Calculated properties

Crystal  Space group  Method  Result
Ta2NbRu3  #123  r2SCAN  computed E_gap 0.0 eV
La2NiRuO6  #148  r²SCAN+U  conduction-band effective mass parallel to the ab plane 2.1 m₀; effective mass of electrons along the crystallographic c axis 1.8 m₀